Compound, Space group, System, Method, Remark, Absolute Seebeck coefficient S(T = 600 K) at doping level N = 1e+18 cm⁻³ [μV/K], Absolute Seebeck coefficient S(T = 600 K) at doping level N = 1e+19 cm⁻³ [μV/K], Absolute Seebeck coefficient S(T = 600 K) at doping level N = 1e+20 cm⁻³ [μV/K], Absolute Seebeck coefficient S(T = 600 K) at doping level N = 1e+21 cm⁻³ [μV/K]
monoclinic ordered Ba0.2Ca0.8Se, C2/m, p-type conduction, HSE06 + spin-orbit coupling, -, 581, 384, 196, 63
Al2Se3, Cc, holes, HSE06 + spin-orbit coupling, -, 689, 491, 295, 113
orthorhombic La2Ti2O7, Cmc2_1, conduction electrons, HSE06 + spin-orbit coupling, -, -667, -469, -276, -118
hexagonal Y2AgAuO4, P-6m2, conduction electrons, r2SCAN + spin-orbit coupling, -, -573, -375, -187, -53
Ge2SeS, Pmc21, holes, r2SCAN + spin-orbit coupling, "The undoped crystal's own electrons and holes change the coefficient by 10 μV/K or more up to 10¹⁸ per cm³ at 900 K, and the second set's often at heavier doping and lower temperature too. Those values hang on the gap, and on giving electrons and holes the same relaxation time. r2SCAN usually makes a gap too narrow. HSE06 gives these bands a gap of 1.51 eV", 678, 480, 286, 118
tetragonal Be2GeSiN4, I-4, conduction electrons, HSE06 + spin-orbit coupling, -, -538, -342, -166, -50
orthorhombic SrBr2·H2O, Pnma, p-type conduction, HSE06 + spin-orbit coupling, -, 653, 456, 264, 109
tetragonal Zn3WN4, I-42m, conduction electrons, HSE06 + spin-orbit coupling, -, -624, -426, -236, -89